Q: What does PBEsol give for tetragonal MgZn2O3 (space group I-4m2) (at 4 GPa)?
A: The volume is 12 Å³ per atom.